Calculated properties

Crystal  Space group  Case  Functional  Result
orthorhombic Ti₃Pt₂PdZn₂Al  Amm2  -  DFT (PBEsol)  incompressibility 172 GPa
CsIF6  R-3  +2% biaxial strain in the (10-10) plane, other dimensions held  vdW-DF3-opt2  theoretical direct gap Eg,dir 4.051 eV
rhombohedral NaScAg₂Cl₆  R3  +0.75% biaxial strain in the (0001) plane  HSE06 hybrid DFT  theoretical bandgap energy 4.41 eV
Zr2AgAl  P4/mmm  +1.5% uniaxial strain along [110]  PET-OMAD-S (machine-learned potential)  average volume per atom 19.0 Å³ per atom